{"formula": "ScOCl", "sg": "Pmmn", "xc": "r2SCAN+rVV10", "stiffness matrix element C44 [GPa]": 10.6, "stiffness matrix element C55 [GPa]": 15.0, "stiffness matrix element C66 [GPa]": 62.0}